DFT results

the gas-phase ion-pair formation e⁻ + InMe2Br → InMeBr⁺ + CH3⁻ + e⁻ by CCSD(T)//ωB97X-D3(BJ) (remark: not checked against measurements) => thermochemical threshold energy at 0 K 9.45 eV
gaseous NbF4(AsH3), name: (arsine)tetrafluoroniobium by ωB97M-V//ωB97X-D3(BJ) (remark: not checked against measurements) => adiabatic ionization energy 7.44 eV
Si (silicon), Taᵢ defect, charge +2, spin 3/2, about Td symmetry, nucleus: Si with 4 Si at 2.35 to 2.44 Å and 1 Ta at 2.79 Å, 2.79 Å from the atom with the most spin, mean of 6 alike by HSE06 (remark: sensitive to the k-mesh; the isotropic part lacks core polarization) => principal ²⁹Si hyperfine value (smallest in size) 2.78 MHz, principal ²⁹Si hyperfine value (middle in size) 3.51 MHz, principal ²⁹Si hyperfine value (largest in size) -11.5 MHz
gas-phase reaction CH2CCHCCH → CH2CCCCH + H by a collision-limit estimate on ωB97M(2)//PBE0-D3(BJ) with Lindemann falloff (remark: not checked against measurements) => log10 of an upper bound on the rate constant in s⁻¹ (300 °C, in 100 Pa of N2) -15.3
HfSiO4 [I41/amd], vacancy of O next to a vacancy of O, charge +1, spin 1/2, about C2v symmetry, nucleus: O with 1 Si at 1.63 Å and 2 Hf at 2.14 to 2.22 Å, 3.51 Å from the atom with the most spin, mean of 4 alike by DD-PBE0 on HSE06 geometries => isotropic ¹⁷O hyperfine coupling a -4.17 MHz, axial ¹⁷O hyperfine coupling b (A∥ = a + 2b) -1.64 MHz, quadrupole coupling eQVzz/h of ¹⁷O -2.54 MHz, net spin on the atom (in its Voronoi cell) 0.020 electrons
MoOF₄/B₂H₆ thermal ALD process for Mo on Mo(110), doses: 10 Pa for 2 s then 100 Pa for 10 s, with 5 s purges by a mean-field microkinetic model on r2SCAN+rVV10//rev-vdW-DF2 (worse than guessing on published processes) (remark: this model missed its lab check; saturation is unsure, as dense layers rebuild the surface; no growth of Mo, with solid B2O3 favoured; that may be false, as this functional puts deposition too far uphill; the outcome rests on a by-product's vapour pressure, which is very unsure) => net Mo growth per cycle (200 °C) 0.00 atoms/nm²
4H-silicon carbide, Au_Si defect, Si(h) site, total magnetization 3 μ_B (q = 0) and 2 μ_B (q = -1) by HSE06 => mass-weighted displacement ΔQ between the charge states (0/-1) 1.07 amu^½ Å, largest displacement of an atom between the charge states (0/-1) 0.06 Å
amorphous form of InGaZnO₄, O atom (bonded to 2 In, 1 Ga and 1 Zn at 2.02 to 2.16 Å), pristine structure from quench run 6 by r2SCAN (remark: such values missed their lab check; a learned potential made the glass) => quadrupole coupling C_Q of ¹⁷O -3.05 MHz, field-gradient asymmetry η 0.26
hydroxylated (0001) surface of α-Al₂O₃ with a bridging OH density of 15.3 nm⁻², Cl atom (bonded to Zr; accepting an H bond from O; one of 4 alike) of intact adsorbed ZrCl4, adsorption density 0.73 nm⁻² by r2SCAN+rVV10 => bond length Cl-Zr 2.45 Å, hydrogen-bond length from H to its acceptor (accepted from O) 2.24 Å, height above the adsorbate-free surface's top heavy atom 2.7 Å
CH₃NCH(ads) on NiSi₂(111) with Si termination by rev-vdW-DF2 => net Bader charge on the adsorbate -1.34 e, work function change on adsorption (one adsorbate per 1.15 nm²) -0.42 eV, highest harmonic wavenumber of the adsorbate 3009 cm-1
AlMe2Cl adsorbed on fluorinated monoclinic HfO2(001), with 7.6 bridging F per nm², molecular adsorption, coverage 0.95 nm⁻² by RPA+rSE@PBEsol//r2SCAN+rVV10 (remark: not checked against measurements; one of several forms of this termination; counts from the monomer, though the vapour can be largely dimers; the surface is metastable, as it has a lower form) => adsorption energy (negative if bound) -2.12 eV
α-quartz germanium dioxide, Hᵢ–v_Ge complex, lowest-energy configuration for each charge state by HSE06 (remark: not checked against measurements) => lowest principal value of the elastic dipole (positive if it expands the crystal) (charge -1, Fermi level at the valence band top) -11.3 eV, middle principal value of the elastic dipole (positive if it expands the crystal) (charge -1, Fermi level at the valence band top) -1.6 eV, highest principal value of the elastic dipole (positive if it expands the crystal) (charge -1, Fermi level at the valence band top) 6.7 eV
amorphous mixed oxide of indium, gallium and zinc in the atomic proportions 1:3:6, O atom (bonded to 1 In, 1 Ga and 2 Zn; to 1 In, 1 Ga and 1 Zn without the defect; 3.91 Å from the defect) at interstitial H (charge -1; as a hydroxyl; nearest metals Zn at 2.4 Å, Zn at 2.4 Å, Zn at 2.6 Å, Ga at 2.7 Å and Ga at 2.8 Å) by HSE06 on r2SCAN geometries (remark: such values missed their lab check; a learned potential made the glass; metals trap two of the electrons, and in HSE06 such forms are almost never as stable as charge +1; includes a lasting rearrangement of the glass; the sign means little, as η is near 1) => quadrupole coupling C_Q of ¹⁷O -3.39 MHz
amorphous In-Zn oxide (In:Zn = 1:1), O atom (of a hydroxyl; neighbours In at 2.19 Å (which has 5 O), In at 2.48 Å (6 O), In at 2.56 Å (6 O); H at 0.969 Å; 0.97 Å from the defect) at interstitial H (charge +1; as a hydroxyl; nearest metals Zn at 2.3 Å, Zn at 2.5 Å, In at 2.6 Å, Zn at 2.9 Å and In at 2.9 Å), 1 eV broadening, energy scale calibrated to ZnO's measured peak by r2SCAN with half a core hole (remark: not checked against measurements; a learned potential made the glass) => peak cross-section of the O K-edge absorption (1st of 3 peaks) 1.30 Mb, peak cross-section of the O K-edge absorption (2nd of 3 peaks) 1.02 Mb, peak cross-section of the O K-edge absorption (3rd of 3 peaks) 0.56 Mb
MeCHO adsorbed on bare RuO2(110), molecular adsorption, coverage 0.85 nm⁻² by rev-vdW-DF2 => shortest bond from adsorbate O to surface Ru 1.96 Å
a 6-atom Ir cluster on monolayer MoSe2, lowest form found, unreacted with the surface by HSE06+D3(BJ)//r2SCAN+rVV10 (remark: the same calculation in r2SCAN+rVV10 missed its lab check) => binding energy per atom against free atoms (positive if bound) 4.32 eV
SiH₂OH(ads) → SiHOH(ads) + H(ads) on Si-terminated Mo₃Si(110) by harmonic transition-state theory on RPBE//rev-vdW-DF2 => log10 of the forward rate constant in s⁻¹ (200 °C) 11.6, log10 of the forward rate constant in s⁻¹ (300 °C) 11.9, log10 of the forward rate constant in s⁻¹ (400 °C) 12.1
[BF₂(OH)₂]− in water, four-coordinate tetrahedral, total spin 0 by ωB97M-V/SMD//B3LYP-D4 with no outer waters => HOMO energy -10.453 eV, LUMO energy (may be a diffuse state) 0.795 eV, continuum solvation energy -286.0 kJ/mol, dipole moment (about the center of mass) 3.26 D
aqueous half-reaction [Cu(C3H6NO3)(H2O)4]⁺ + e⁻ ⇌ [Cu(C3H6NO3)(H2O)2] + 2 H2O, ligand, in any protonation state: L-serinate by r2SCAN-D4/SMD//B3LYP-D4 with 12 explicit outer waters (remark: the method's mean absolute error on like measurements is 0.30 V) => standard reduction potential vs SHE -0.19 V
Ru(0001) slab with an ordered (2×2) overlayer of O adatoms in threefold hcp positions (¼ monolayer), surface Ru atom (bonded to 9 Ru, and to N of the adsorbate; 1.1 Å below the adsorbate-free surface's top heavy atom) beside reacted SiH2(NMe2)2 (split into C4H12N2Si (on O and Ru) and 2 × H (on Ru)), adsorption density 0.99 nm⁻² by RPBE ΔSCF on r2SCAN+rVV10 geometries (remark: its lab check passed, but had no case like this; other products may be lower) => core-level Ru 3d5/2 binding energy (from the Fermi level, calibrated to one measured line) 279.94 eV, core-level Ru 3d5/2 binding-energy shift (relative to the substrate's own line) -0.06 eV
substitutional N at the O site in a-InGaZnO with In:Ga:Zn = 2:3:1, O site originally coordinated by two Ga at 1.83 and 1.87 Å and one In at 2.16 Å by HSE06 (relaxed in HSE06) (remark: a learned potential made the glass; not checked against measurements, and a related check on crystals missed; one site in one model) => reaction energy of filling the O vacancy (negative if favourable) (from ½N2, charge 0 when empty and -1 when filled, Fermi level at the conduction band minimum) -0.27 eV, reaction energy of filling the O vacancy (negative if favourable) (from ½N2, charge +2 when empty and -1 when filled, Fermi level at the conduction band minimum) -0.29 eV
hydrogen interstitial defect in amorphous In-Ga-Zn oxide of metal composition In:Ga:Zn = 1:2:1 by DD-PBE0 (remark: a learned potential made the glass; the activation energy is too high, to judge by measurements) => standard deviation over samples of the long-range migration barrier from the deepest site (charge +1) 0.17 eV
Ge(110):H (1 H per top Ge), etch step (*Ge)(*GeH)2GeH + NH3(g) → (*Ge)(*GeH)GeH(NH2) + *GeH2 (NH3 breaking the Ge-Ge chain bond), 1.36 nm² surface cell by r2SCAN+rVV10 (remark: not checked against measurements) => adsorption energy before reaction (negative if bound) -0.16 eV, reaction energy (from the separated reactants to the product) 1.20 eV
reaction OsBr₄(g) + e⁻ → OsBr₃(g) + Br⁻(g) by ωB97M-V//ωB97X-D3(BJ) (remark: not checked against measurements; a ground state's spin is unsure) => thermochemical threshold energy at 0 K -0.86 eV